Sn$_{2}$PtS$_{3}$Se$_{3}$ (space group Cm) / optB88-vdW / electron effective mass: 0.75 m_0